DFT results

Compound & System & Method & Remark & Result \\
\hline
amorphous TiO2 with 4.1 OH per nm² & reaction Ru(PhEt)(Et-chd) → Ru(PhEt)* + Et-chd (Ru(PhEt)(Et-chd) = (1-ethyl-1,4-cyclohexadiene)(ethylbenzene)ruthenium), 1.46 nm² cell & r2SCAN+rVV10 & its electronic state is in doubt; may be too low, as electrons probably enter the slab's coarsely sampled conduction band; one patch of a glass that a learned potential made & atoms-in-molecules (AIM) charge of the reacting O atom at the transition state -1.26 e; atoms-in-molecules (AIM) charge of the reacting Ru atom at the transition state 0.74 e \\
an adlayer of atomic H on Si-terminated tetragonal MoSi2(112) & 1.24 nm² cell & optB88-vdW//rev-vdW-DF2 & not checked against measurements & average formation energy per adsorbate at a coverage of 0.8 nm⁻², relative to gas-phase H$_2$ -0.54 eV; average formation energy per adsorbate at a coverage of 2.4 nm⁻², relative to gas-phase H$_2$ -0.48 eV; average formation energy per adsorbate at a coverage of 4.8 nm⁻², relative to gas-phase H$_2$ -0.39 eV; average formation energy per adsorbate at a coverage of 7.3 nm⁻², relative to gas-phase H$_2$ -0.35 eV; average formation energy per adsorbate at a coverage of 9.7 nm⁻², relative to gas-phase H$_2$ -0.33 eV; average formation energy per adsorbate at a coverage of 12.1 nm⁻², relative to gas-phase H$_2$ -0.25 eV \\
S on the Al site at the metastable symmetric Σ5 [001] tilt boundary with (310) boundary plane in θ-CuAl$_2$ & area per solute atom of 0.91 nm² & RPBE & not checked against measurements; the solute relaxes over 1 Å off that site & minimum segregation energy over all sites, relative to a substitutional site in bulk CuAl$_2$ (negative if bound) -1.45 eV \\
dissociative attachment of a free electron to RuF3(OH) (gas phase, products RuF2(OH)⁻ and F) & - & ωB97M-V//ωB97X-D3(BJ) & not checked against measurements; a ground state's spin is unsure & thermochemical reaction threshold ΔE(0 K) 0.89 eV \\